Computed values

Calculations on a Mn₂Au (001)/SnSe₂ (0001) stack with r2SCAN+rVV10 yield a minimum distance across the interface d_min of 2.43 Å and an interface dipole potential of -1.70 eV.
With r2SCAN+rVV10, we obtain for P-421c Pd4S(110) on C2/c SrGeO3(11-1) a minimum distance across the interface d_min of 2.15 Å and an interface dipole potential of 0.49 eV.
With r2SCAN+rVV10, we obtain for an YPt₂ (100)/BeAl₂O₄ (101) stack a minimum distance across the interface d_min of 2.18 Å and an interface dipole potential of 0.06 eV.
With r2SCAN+rVV10, we obtain for a Pb (100)/AlGa₃N₄ (010) [wurtzite (11-20)] stack a minimum distance across the interface d_min of 2.43 Å and an interface dipole potential of -0.58 eV.
Calculations on F-43m BeSe(110) on 6H SiC(10-10) with r2SCAN+rVV10 yield a minimum distance across the interface d_min of 1.74 Å.
Calculations on a Pt (100)/NbFeSb (100) stack with r2SCAN+rVV10 yield a minimum distance across the interface d_min of 2.38 Å and an interface dipole potential of 2.07 eV.
With r2SCAN+rVV10, we obtain for a Ba₂TiO₄ (10-1)/CrSi₂ (10-10) stack a minimum distance across the interface d_min of 1.69 Å.
With r2SCAN+rVV10, we obtain for a Ti (10-11)/MgB₉N (0001) stack a minimum distance across the interface d_min of 2.18 Å and an interface dipole potential of 0.26 eV.
With r2SCAN+rVV10, we obtain for a ZnO₂H₂ (101)/In₂O₃ (100) stack a minimum distance across the interface d_min of 1.58 Å.
Calculations on a LaRh₂ (100)/AlInP₂ (100) [zincblende (110)] stack with r2SCAN+rVV10 yield a minimum distance across the interface d_min of 2.26 Å and an interface dipole potential of -1.16 eV.
Calculations on P-3m1 Ti2O(0001) on R-3m RbLaS2(0001) with r2SCAN+rVV10 yield a minimum distance across the interface d_min of 2.85 Å and an interface dipole potential of 3.23 eV.
Calculations on P-43m Cu3TaTe4(110) on Ia-3d Y3Al5O12(110) with r2SCAN+rVV10 yield a minimum distance across the interface d_min of 1.89 Å.
With r2SCAN+rVV10, we obtain for P6/mmm ScB2(10-11) on R-3m RbDyO2(0001) a minimum distance across the interface d_min of 3.50 Å and an interface dipole potential of 2.32 eV.
Calculations on a TaO₂ (100)/WSe₂ (0001) stack with r2SCAN+rVV10 yield a minimum distance across the interface d_min of 3.07 Å and an interface dipole potential of 0.12 eV.
With r2SCAN+rVV10, we obtain for a ThSe (100)/Na₃OCl (100) stack a minimum distance across the interface d_min of 2.06 Å and an interface dipole potential of 1.08 eV.
With r2SCAN+rVV10, we obtain for a 1T'-MoTe₂ (001)/CaF₂ (111) stack a minimum distance across the interface d_min of 3.31 Å and an interface dipole potential of 0.03 eV.
Calculations on P63/mmc Ti(0001) on P-6m2 InSe(0001) with r2SCAN+rVV10 yield a minimum distance across the interface d_min of 2.48 Å and an interface dipole potential of -0.70 eV.
With r2SCAN+rVV10, we obtain for Pm-3m CoAl(100) on Fm-3m MgO(100) a minimum distance across the interface d_min of 2.02 Å and an interface dipole potential of 2.42 eV.
With r2SCAN+rVV10, we obtain for a VN (100)/Ge (100) stack a minimum distance across the interface d_min of 2.55 Å and an interface dipole potential of -0.84 eV.
Calculations on a Cr₂AlC (0001)/Si₂CN₄ (100) stack with r2SCAN+rVV10 yield a minimum distance across the interface d_min of 1.99 Å and an interface dipole potential of -0.08 eV.
Calculations on a V₃B₄ (110)/CdTe (100) stack with r2SCAN+rVV10 yield a minimum distance across the interface d_min of 2.27 Å and an interface dipole potential of 0.56 eV.
With r2SCAN+rVV10, we obtain for P4/mmm FeNi(100) on R3m GeTe(11-20) a minimum distance across the interface d_min of 2.28 Å and an interface dipole potential of 0.18 eV.
With r2SCAN+rVV10, we obtain for R-3 Pd20Te7(01-12) on Pnma La2TiO5(100) a minimum distance across the interface d_min of 2.15 Å and an interface dipole potential of 1.01 eV.
Calculations on P6/mmm BaAg5(0001) on P-4m2 AlGaAs2(100) [zincblende (110)] with r2SCAN+rVV10 yield a minimum distance across the interface d_min of 2.53 Å and an interface dipole potential of -0.53 eV.
With r2SCAN+rVV10, we obtain for a V₃Sn (111)/Pd₃P₂S₈ (0001) stack a minimum distance across the interface d_min of 2.28 Å and an interface dipole potential of -1.41 eV.
Calculations on a WP₂ (010)/triclinic HfZrO₄ (001) [baddeleyite (001)] stack with r2SCAN+rVV10 yield a minimum distance across the interface d_min of 1.63 Å and an interface dipole potential of 0.46 eV.
With r2SCAN+rVV10, we obtain for a Sb₂Te (0001)/RbLaS₂ (0001) stack a minimum distance across the interface d_min of 3.82 Å and an interface dipole potential of 1.92 eV.
With r2SCAN+rVV10, we obtain for a TiB₂ (0001)/MgSc₂S₄ (100) stack a minimum distance across the interface d_min of 2.36 Å.
With r2SCAN+rVV10, we obtain for a Ba₃TiS₅ (001)/Si (100) stack a minimum distance across the interface d_min of 2.11 Å and an interface dipole potential of -2.02 eV.
Calculations on Pm-3n Nb3Ge(110) on F-43m InAs(110) with r2SCAN+rVV10 yield a minimum distance across the interface d_min of 2.58 Å and an interface dipole potential of -1.10 eV.
Calculations on a V₃Sn (110)/tetragonal BaTiO₃ (110) stack with r2SCAN+rVV10 yield a minimum distance across the interface d_min of 1.85 Å and an interface dipole potential of 0.17 eV.
Calculations on P63/mmc C(0001) on R-3m CuInO2(01-12) with r2SCAN+rVV10 yield a minimum distance across the interface d_min of 2.88 Å and an interface dipole potential of -0.32 eV.